Simulation summary

Q: What does GFN1-xTB (tight binding) give for Mo3ReS8 (space group Pmm2) (remark: doubtful: it relaxed to a cell whose proportions differ from the given one's by over 8%)?
A: The bulk elastic modulus is 52 GPa.

Task: estimate the PET-OMat-S (machine-learned potential) result for MoRu2Al (space group Fm-3m).
Answer: bulk elastic modulus 237 GPa

Task: estimate the SevenNet-0 (machine-learned potential) result for cubic ordered Hf0.25Zr0.75N (space group Pm-3m).
Answer: bulk elastic modulus 267 GPa

Task: estimate the GGA-PBEsol result for tetragonal RuRhAl2 (space group P4/mmm).
Answer: bulk elastic modulus 217 GPa

Task: estimate the PET-MAD-S 1.6 (machine-learned potential) result for monoclinic CsReN2F2 (space group C2/c).
Answer: bulk elastic modulus 29 GPa

Q: What does GGA-PBE give for monoclinic In5GaAs6 (space group Cm)?
A: The bulk elastic modulus is 50 GPa.

Q: What does GGA-PBEsol give for monoclinic ordered Si1.5Ge0.5C (space group C2)?
A: The bulk elastic modulus is 151 GPa.

Task: estimate the MACE-MPA-0+D3(BJ) (machine-learned potential) result for orthorhombic Hf3Ti3N4O6 (space group Amm2).
Answer: bulk elastic modulus 167 GPa

Q: What does PET-OMat-S (machine-learned potential) give for orthorhombic HfZrTi2N2 (space group Cmmm)?
A: The bulk elastic modulus is 186 GPa.

Q: What does DFT-LDA give for trigonal K2BiAsSnS6 (space group P3)?
A: The bulk elastic modulus is 36 GPa.

Task: estimate the PET-OMat-S (machine-learned potential) result for tetragonal Ga4PAs2Sb (space group P-42m).
Answer: bulk elastic modulus 57 GPa

Task: estimate the EAM (force field) result for MgAg (space group R-3m) (remark: doubtful: it relaxed to a cell whose proportions differ from the given one's by over 8%).
Answer: bulk elastic modulus 64 GPa
In the lab, MgAg (Pm-3m) shows a bulk modulus of 66 GPa.

Task: estimate the PET-MAD-S 1.6 (machine-learned potential) result for cubic YTh3 (space group Pm-3m).
Answer: bulk elastic modulus 40 GPa

Task: estimate the GGA-PBEsol result for monoclinic K2TlLi3I3Br3 (space group Cm).
Answer: bulk elastic modulus 19 GPa

Q: What does GGA-PBE give for Al3PAs2 (space group I-4m2)?
A: The bulk elastic modulus is 72 GPa.

Q: What does PET-OMat-S (machine-learned potential) give for monoclinic Ga3Al2PAs4 (space group Cm)?
A: The bulk elastic modulus is 65 GPa.